Calculated properties

At the r²SCAN level, the F-43m phase of SiGe with Pb-for-Si substitution at 6.25% of the Si positions (doping level 1.5×10²¹ cm⁻³) (ordered alloy supercell, periodic charge-neutral doping, pristine r2SCAN lattice constants, SOC not included) (remark: the same calculation in HSE06 missed its lab check) shows a calculated change in the band gap on doping (between the host-like band edges) of -0.101 eV. At the TASK on r²SCAN geometries level, bulk SiGe (F-43m) in which 3.7% of the germanium sites are occupied by boron (impurity density 8.7×10²⁰ cm⁻³) (ordered alloy supercell, periodic charge-neutral doping, pristine r2SCAN lattice constants, SOC not included) (remark: the same calculation in HSE06 missed its lab check) shows a calculated change in the band gap on doping (between the host-like band edges) of -0.037 eV. At the r²SCAN level, InP (F-43m) with Be on 1.56% of the In sites (3.1×10²⁰ cm⁻³) (periodic array of neutral dopants, at the undoped r2SCAN+rVV10 lattice, no spin-orbit coupling) (remark: the same calculation in HSE06 missed its lab check) shows a calculated change in the band gap on doping (between the host-like band edges) of 0.004 eV. At the TASK on r²SCAN+rVV10 geometries level, As-doped 2H-MoSe$_2$ (P63/mmc) with 1.56% of Se sites substituted (5.0×10²⁰ cm⁻³) (periodically doped bulk layered solid, neutral dopants, cell held at the pristine r2SCAN+rVV10 size and shape, no spin-orbit interaction) (remark: the same calculation in HSE06 missed its lab check) shows a calculated change in the band gap on doping (between the host-like band edges) of -0.046 eV. According to TASK on r²SCAN geometries, H-substituted β-Ga$_2$O$_3$ (C2/m, H on O sites, H/(H+O) = 5.56 at.%, 3.2×10²¹ cm⁻³) (ordered array of neutral impurities, 3 nearest-neighbor Ga of which 1 tetrahedral, pure host's r2SCAN lattice, local symmetry C$_s$, spin-orbit coupling neglected) (remark: not checked against measurements; another form is close in energy, and other methods may prefer it; its carriers are neither clearly free nor bound) has a calculated change in the band gap on doping (between the host-like band edges) of 0.448 eV. At the LAK on r²SCAN geometries level, heavily doped Ge (Fd-3m) with As substituting for 0.463% of the host atoms (2.0×10²⁰ cm⁻³) (regularly spaced neutral dopants, constrained to the pristine r2SCAN cell, no SO coupling, CBM assigned to the L point) (remark: the same calculation in HSE06 missed its lab check) shows a calculated change in the band gap on doping (between the host-like band edges) of -0.020 eV. At the LAK on r²SCAN geometries level, Sn-doped 4H-SiC (P6₃mc, 1.56% of Si sites substituted, 7.6×10²⁰ cm⁻³) (ordered neutral h-site dopants, 4 C neighbors, undoped-host lattice (r2SCAN), site sym. 3m, w/o SOC) (remark: the same calculation in HSE06 missed its lab check; another form is close in energy, and other methods may prefer it) shows a calculated change in the band gap on doping (between the host-like band edges) of -0.012 eV. At the LAK on r²SCAN geometries level, the F-43m phase of InAs with Cd-for-In substitution at 6.25% of the In positions (doping level 1.1×10²¹ cm⁻³) (neutral dopants in a periodic supercell, lattice constants fixed at the undoped r2SCAN+rVV10 values, without SOC) (remark: the same calculation in HSE06 missed its lab check) shows a calculated change in the band gap on doping (between the host-like band edges) of -0.001 eV. According to TASK on r²SCAN geometries, substitutional Ge_(1−x)As_x (Fd-3m, x = 3.12%, [As] = 1.4×10²¹ cm⁻³) (regularly spaced neutral dopants, constrained to the pristine r2SCAN cell, no SO coupling, CBM assigned to the L point) (remark: the same calculation in HSE06 missed its lab check; the band edge that is followed isn't the host's outermost in this method) has a calculated change in the band gap on doping (between the host-like band edges) of -0.035 eV. At the HSE06 on r²SCAN geometries level, heavily doped Ge (Fd-3m) with C substituting for 1.85% of the host atoms (8.1×10²⁰ cm⁻³) (regularly spaced neutral dopants, constrained to the pristine r2SCAN cell, no SO coupling, CBM assigned to the L point) (remark: this method missed its lab check; other states lie between the host-like edges; the band edge that is followed isn't the host's outermost in this method; the doped cell is a semimetal) shows a calculated change in the band gap on doping (between the host-like band edges) of -0.200 eV. At the TASK on r²SCAN geometries level, SnO$_2$ (P42/mnm) heavily doped with Nb to 1.1×10²¹ cm⁻³ (4.17% substitution of Sn) (periodically doped with neutral impurities, r2SCAN cell parameters from before doping, excluding SOC) (remark: the same calculation in HSE06 missed its lab check; dopant states pin the Fermi level, so the carrier count is an estimate) shows a calculated change in the band gap on doping (between the host-like band edges) of 0.152 eV. According to TASK on r²SCAN geometries, hexagonal ZnO (P63mc) in which Se substitutes for 1.39% of the O (dopant concentration 5.9×10²⁰ cm⁻³) (periodically doped with neutral impurities, r2SCAN cell parameters from before doping, excluding SOC) (remark: the same calculation in HSE06 missed its lab check) has a calculated change in the band gap on doping (between the host-like band edges) of 0.006 eV.